Q: What does r²SCAN+rVV10 give for BaLa2O4 (barium lanthanum oxide) (Pnma)?
A: The volume per atom is 17.6 A^3/atom.

Q: What does DFT-r2SCAN give for Ga2Si2O7 (C2/m)?
A: The volume per atom is 10.4 A^3/atom.

Q: What does r²SCAN+rVV10 give for CaZn5 (P6/mmm)?
A: The volume per atom is 16.8 A^3/atom.

Task: estimate the DFT-r2SCAN result for YFeSi (yttrium iron silicide) (P4/nmm).
Answer: volume per atom 18.4 A^3/atom

Q: What does DFT-r2SCAN give for Na3AgSe2 (sodium silver selenide) (Ibam)?
A: The volume per atom is 24.5 A^3/atom.

Task: estimate the r²SCAN+rVV10 result for Pd2AuBi (Fm-3m).
Answer: volume per atom 18.0 A^3/atom

Q: What does DFT-HSE06 give for Mg5ZnO6 (magnesium zinc oxide) (C2/m)?
A: The volume per atom is 9.3 A^3/atom.

Task: estimate the DFT-PBEsol result for Hg3BeS4 (mercury beryllium sulfide) (I-42m).
Answer: volume per atom 21.9 A^3/atom

Task: estimate the DFT-HSE06 result for orthorhombic Sr2SiO4.
Answer: volume per atom 14.0 A^3/atom

Task: estimate the DFT-PBEsol result for Ru2Bi2O7 pyrochlore.
Answer: volume per atom 12.2 A^3/atom

Task: estimate the r²SCAN+U result for Pt4Cu4La16PbBa7O40 (P1).
Answer: volume per atom 15.5 A^3/atom

Task: estimate the DFT-r2SCAN result for NiSbS3 (C2/m).
Answer: volume per atom 20.6 A^3/atom